DFT results

Within vdW-DF-cx, a (11-20)-oriented surface of Al3PAs2 (P3m1) (4.0 Å thick film) (remark: doubtful: it includes the strain energy of another functional's geometry) is found to have a surface energy γ of 0.85 J/m^2.

A sheet of MoSTe (Cm) (1 layer) was studied in PBE+D2 (remark: doubtful: it includes the strain energy of another functional's geometry), where its heat of formation equals -0.47 eV/atom.

A substitutional germanium impurity at the silicon site (site 4 of 4) in SnSi4C5 (R3m) (substitution level 1/16) was studied in optB88-vdW (remark: doubtful: it includes the strain energy of another functional's geometry), where its substitution energy equals 1.31 eV.

Ga4TeSSe2 (P3m1) was studied in r2SCAN+D3(BJ), where its bulk elastic modulus equals 31 GPa.